First-principles data

ωB97M-V/C-PCM//B3LYP-D4 predicts that the aqueous cleavage of the Si-O bond of Si(OH)2-O in the ring Si(OH)2O(SiH2O)2 (a cluster model of strained SiO2) by OH⁻ with N(CH3)4⁺ (3 further explicit waters, etchant at 1 mol/L, its parts already together, associative path) (remark: this method missed its lab check; the change with temperature is unreliable) has a log10 of the per-bond transition state theory rate in s⁻¹ at 80 °C with 1 M preformed etchant complex of 4.1.
PBE0-D3(BJ)/SMD//B3LYP-D4 predicts that the aqueous oxidation of the Si-H bond of SiH(OH)2-H by H2O2 (3 further explicit waters, etchant at 1 mol/L, one-step oxidation) (remark: this method missed its lab check; the change with temperature is unreliable) has a log10 of the Eyring rate constant per bond (s⁻¹) at 80 °C and 1 M etchant of -4.5.
LC-ωPBE-D3(BJ)/SMD//B3LYP-D4 gives the aqueous cleavage of the Si-N bond of Si(NH2)3-NH2 (a cluster model of silicon nitride) by OH⁻ (no further explicit waters, etchant at 1 mol/L, associative path) (remark: this method missed its lab check; the change with temperature is unreliable; with so few waters the barrier may be far off; ωB97M-V's Si-N barriers are far below those from measured etch rates) a log10 of the Eyring rate constant per bond (s⁻¹) at 80 °C and 1 M etchant of -1.4.
PBE0-D3(BJ)/SMD//B3LYP-D4 predicts that the reaction in which HCl cleaves the Ge–N bond of GeF3-NHGe(OH)3, a model fragment of an oxidised germanium nitride surface, in an aqueous medium (3 extra explicit H2O, [preassociated etchant] = 1 M, associative mechanism) (remark: this method missed its lab check; the change with temperature is unreliable; rough, as its top isn't a saddle) has a log10 of the per-bond transition state theory rate in s⁻¹ at 80 °C with 1 M preformed etchant complex of 6.0.
ωB97M-V/C-PCM//B3LYP-D4 gives the oxidative attack of Br2 on the In–N bond of the InCl2(H2O)–NH2 cluster model of InN in water (3 more waters included explicitly, 1 mol dm⁻³ etchant, oxidation proceeds stepwise) (remark: this method missed its lab check; the change with temperature is unreliable; rough, as its top isn't a saddle; the metal has fewer neighbors than in many solids, so may react far more easily than its film; the metal may hold too few waters; ωB97M-V's barriers on metals are below measured ones) a log10 of the Eyring rate constant per bond (s⁻¹) at 80 °C and 1 M etchant of 2.5.
ωB97M-V/C-PCM//B3LYP-D4 predicts that Si-O bond cleavage in Si(CH2OH)(OH)2-OSiH3 by OH⁻ in water (cluster model of a low-k film or silane monolayer) (1 M etchant, 3 more waters treated explicitly, associative channel) (remark: this method missed its lab check; the change with temperature is unreliable) has a log10 of the Eyring rate constant per bond (s⁻¹) at 80 °C and 1 M etchant of 5.7.
LC-ωPBE-D3(BJ)/SMD//B3LYP-D4 predicts that the aqueous cleavage of the Si-O bond of SiF3-OSi(OH)3 (a cluster model of SiO2) by H3PO4 (4 further explicit waters, etchant at 1 mol/L, associative path) (remark: this method missed its lab check; the change with temperature is unreliable; the vibrations don't confirm a saddle) has a log10 of the Eyring rate constant per bond (s⁻¹) at 80 °C and 1 M etchant of 5.2 and a log10 of the Eyring rate constant per bond (s⁻¹) at 160 °C and 1 M etchant of 4.3.
PBE0-D3(BJ)/SMD//B3LYP-D4 gives the aqueous cleavage of the Zn-O bond of Zn(OH)(H2O)2-OZn(OH)(H2O)2 (a cluster model of an oxide of In, Ga, Zn or Sn, such as IGZO or ITO) by Cl⁻ (3 further explicit waters, etchant at 1 mol/L, a path on which the metal first binds the new group) (remark: this method missed its lab check; the change with temperature is unreliable; the metal has fewer neighbors than in many solids, so may react far more easily than its film; the metal may hold too few waters; ωB97M-V's barriers on metals are below measured ones; forms with a further bridge, which can be much lower, were left out) a log10 of the Eyring rate constant per bond (s⁻¹) at 80 °C and 1 M etchant of 5.6.
PBE0-D3(BJ)/SMD//B3LYP-D4 gives aqueous-phase scission of the gallium–antimony bond in GaCl2(H2O)-SbH2 (a molecular model for GaSb) by H3PO4 (3 additional explicit waters, etchant concentration 1 mol/L, via initial coordination of the entering group to the metal) (remark: this method missed its lab check; the change with temperature is unreliable; the metal has fewer neighbors than in many solids, so may react far more easily than its film; the metal may hold too few waters; ωB97M-V's barriers on metals are below measured ones) a log10 of the Eyring rate constant per bond (s⁻¹) at 80 °C and 1 M etchant of 0.5 and a log10 of the Eyring rate constant per bond (s⁻¹) at 160 °C and 1 M etchant of 2.5.
LC-ωPBE-D3(BJ)/SMD//B3LYP-D4 gives OH⁻-mediated Ta–O bond scission in the Ta2O5 model cluster TaO(OH)2-OTaO(OH)2 in water (hydrolysis in 1 M etchant with 3 extra explicit solvent waters) (remark: this method missed its lab check; the change with temperature is unreliable; the metal has fewer neighbors than in many solids, so may react far more easily than its film; the metal may hold too few waters; ωB97M-V's barriers on metals are below measured ones; forms with a further bridge, which can be much lower, were left out) a log10 of the Eyring rate constant per bond (s⁻¹) at 80 °C and 1 M etchant of 4.9.
r²SCAN-D4/SMD//B3LYP-D4 predicts that H3PO4-assisted hydrolysis of the Ge–Si bond in the SiGe cluster model GeH(OH)2-SiH3 in aqueous solution (extra explicit H2O: 3, etchant: 1 mol/L, pathway: direct, no adduct) (remark: this method missed its lab check; the change with temperature is unreliable; ωB97M-V's barriers for Ge and SiGe are far above those from measured etch rates) has a log10 of the Eyring rate constant per bond (s⁻¹) at 80 °C and 1 M etchant of -11.1 and a log10 of the Eyring rate constant per bond (s⁻¹) at 160 °C and 1 M etchant of -8.5.
r²SCAN-D4/SMD//B3LYP-D4 gives the reaction in which HF cleaves the Zr–N bond of Zr(OH)3-NHZr(OH)3, a model fragment of an oxidised zirconium nitride surface, in an aqueous medium (3 additional explicit waters, etchant concentration 1 mol/L, via initial coordination of the entering group to the metal) (remark: this method missed its lab check; the change with temperature is unreliable; the metal has fewer neighbors than in many solids, so may react far more easily than its film; the metal may hold too few waters; ωB97M-V's barriers on metals are below measured ones; forms with a further bridge, which can be much lower, were left out) a log10 of the Eyring rate constant per bond (s⁻¹) at 80 °C and 1 M etchant of 5.4.
r²SCAN-D4/SMD//B3LYP-D4 predicts that Si-Si bond oxidation by H2O2 in water (silicon cluster model SiH(SiH3)2-SiH3) (6 more waters included explicitly, 1 mol dm⁻³ etchant, oxidation proceeds stepwise) (remark: this method missed its lab check; the change with temperature is unreliable) has a log10 of the Eyring rate constant per bond (s⁻¹) at 80 °C and 1 M etchant of -0.8.
LC-ωPBE-D3(BJ)/SMD//B3LYP-D4 gives the Zr-O bond-breaking step in the wet etch of Zr(OSiH3)2(OH)-OSiH3 (cluster model of Zr silicate) by aqueous HF with H3O⁺ (3 extra explicit H2O, [preassociated etchant] = 1 M, via initial coordination of the entering group to the metal) (remark: this method missed its lab check; the change with temperature is unreliable; the metal has fewer neighbors than in many solids, so may react far more easily than its film; the metal may hold too few waters; ωB97M-V's barriers on metals are below measured ones; forms with a further bridge, which can be much lower, were left out) a log10 of the per-bond transition state theory rate in s⁻¹ at 80 °C with 1 M preformed etchant complex of 7.6.
ωB97M-V/C-PCM//B3LYP-D4 gives the aqueous cleavage of the Si-O bond of Si(CH3)(OH)2-OSiH3 (a cluster model of a low-k organosilicate) by HF2⁻ (no further explicit waters, etchant at 1 mol/L, associative path) (remark: this method missed its lab check; the change with temperature is unreliable; with so few waters the barrier may be far off) a log10 of the Eyring rate constant per bond (s⁻¹) at 80 °C and 1 M etchant of 5.7.
r²SCAN-D4/SMD//B3LYP-D4 predicts that Ta–O bond cleavage in TaO(OH)2-OTaO(OH)2 (Ta2O5 cluster model) by HO2⁻ in aqueous solution with the anion's O–O bond left intact (3 additional explicit waters, etchant concentration 1 mol/L, via initial coordination of the entering group to the metal) (remark: this method missed its lab check; the change with temperature is unreliable; the metal has fewer neighbors than in many solids, so may react far more easily than its film; the metal may hold too few waters; ωB97M-V's barriers on metals are below measured ones; forms with a further bridge, which can be much lower, were left out) has a log10 of the Eyring rate constant per bond (s⁻¹) at 80 °C and 1 M etchant of 2.7.